Bi$_{2}$PoSe$_{2}$ in R3m, atomically thin sheet, 1 layer by r²SCAN+D3(BJ) → energy of formation -0.28 eV/atom
LaGaSe$_{2}$ in Pm by AM05 → energy of formation -1.40 eV/atom
Pb2TiSnO6 in P4/mmm by GAM → energy of formation -1.59 eV/atom
D019 WCo3 in P63/mmc by optPBE-vdW → energy of formation -0.10 eV/atom
Ti3Nb3Ta2C6 in Pm by PET-OMAD-S (machine-learned potential) → energy of formation -0.75 eV/atom
Rh5Pt3 in P4/mmm by DFT (r2SCAN) → energy of formation -0.02 eV/atom
La$_{3}$Pt$_{4}$Zn$_{4}$ in Immm by DFT (PBEsol) → energy of formation -0.84 eV/atom
MgScTiS$_{4}$ in Imma by DFT (LDA) (remark: doubtful: it includes the strain energy of another functional's geometry) → energy of formation -1.70 eV/atom
ZrAuNi4 in F-43m by SevenNet-0 (machine-learned potential) → energy of formation -0.41 eV/atom
Sr2Sn2SeS3 in Cm by PET-OMAD-S (machine-learned potential) → energy of formation -1.33 eV/atom
AgCdGaSe$_{3}$ in Cc by PET-OMat-S (machine-learned potential) → energy of formation -0.49 eV/atom
SrCaMgP2 in Cmc21 by OFR2 → energy of formation -1.17 eV/atom